First-principles data

## Cu₃Co₄Ge₂ (P3̄m1)
PBEsol results
density ρ: 9.462 g/cm^3
average nearest-neighbour interatomic distance: 2.399 angstrom
a-axis length: 3.958 angstrom
unit-cell edge length c: 7.393 angstrom
mean bond length between the Cu site and its 8 nearest neighbours: 2.438 angstrom

## ZrTiNbAu (P4mm)
r2SCAN results
density ρ: 9.623 g/cm^3
average nearest-neighbour interatomic distance: 2.849 angstrom
a-axis length: 3.359 angstrom
unit-cell edge length c: 6.562 angstrom
mean bond length between the Zr site and its 14 nearest neighbours: 3.109 angstrom